## WPt₃ in #139
GGA-PBEsol results
DOS within ~0.2 eV of EF: 0.719 states/eV per atom
average Fermi velocity: 4.112 10⁵ m/s

## MgAgN (010) in #62, 7.1 Å thick
vdW-DF-C09 results
remark: doubtful: it includes the strain energy of another functional's geometry
surface energy γ: 1.51 J m⁻²

## MoRu₃ (0001) in #194, 10.7 Å thick
LDA results
DOS within ~0.2 eV of EF: 0.933 states/eV per atom

## YScIn₂N₄ in #12
GGA-PBEsol results
bulk elastic modulus: 181 GPa

## BiSb₅Te₉ in #8, two-dimensional crystal, 1 monolayer
r²SCAN+D3(BJ) results
⟨dNN⟩: 3.025 angstrom
thickness d from the bottommost to the topmost atom: 7.463 angstrom
lattice constant a: 4.275 angstrom
b lattice parameter: 22.26 angstrom

## delta-AuSn (10-10) in #194, 15.0 Å thick
GGA-PBEsol results
calculated E_gap: 0.00 eV
measured: bulk AuSn (B8_1, P63/mmc): band gap = 0 eV (a metal, no gap)

## BiSbS₃ in #8, two-dimensional crystal, layer count 2
PBE+D3(BJ) results
calculated Eg (direct): 0.906 eV

## α-ZrSi in Pnma, (010) surface, 3.8 Å film
GGA-PBE results
work function Φ: 3.87 eV

## ordered Ge₁.₅Si₁.₅N₄ in #174, O_N (next to 3 Si), substitution level 1/16
PBE0 results
remark: doubtful: the moment doesn't fit the electron count, so bands are partly filled on this k-mesh
calculated widest gap in the density of states around EF: 3.628 eV
calculated HOMO-LUMO gap: 0.000 eV
cell spin magnetic moment: 0.744 μB
maximum atom-resolved spin moment: 0.038 μB

## TiSnS3Se in P3m1, neutral S-on-Sn antisite, 24-atom cell
PBE+D3(BJ) results
mean outward NN displacement Δr around the defect: -0.090 angstrom
largest displacement of a host atom: 0.111 angstrom

## Co, film, in (0001) orientation,, thickness: approx. 14 Å
GGA-PBE results
DOS within ~0.2 eV of EF: 0.906 states/eV per atom
electron spin polarization in an energy window around EF: -66.09 %
maximum atom-resolved spin moment: 1.693 μB

## PbSiGe₂ in #156
GGA-PBEsol results
volume: 26.0 Å3/atom

## PbSeO3 in P21/m, sheet, 3 layers
rVV10 results
⟨dNN⟩: 1.880 angstrom
thickness d from the bottommost to the topmost atom: 11.55 angstrom
average interlayer spacing: 4.209 angstrom

## 2H-NbS₂, two-dimensional crystal, 1 monolayer
rVV10 results
cleaving energy: 0.44 J m⁻²

## Zn₂SiGeAs₄ in #82
r²SCAN results
Voigt–Reuss–Hill shear modulus: 46.09 GPa
polycrystalline Young's modulus (Hill): 114.3 GPa
maximum zone-centre phonon frequency ω_max of the modelled cell: 383.5 cm⁻¹
energy relative to the composition-weighted average of ZnGeAs₂ and ZnSiAs₂ in their I-42d forms: 0.236 meV atom⁻¹
Voigt-Reuss-Hill Poisson ratio ν_VRH: 0.240
longitudinal wave velocity of the polycrystalline aggregate: 5.183 km s⁻¹

## La₄SeSO₁₂ in #5
AM05 results
remark: doubtful
harmonic average of the effective mass of holes over crystal directions: 3.443 m_e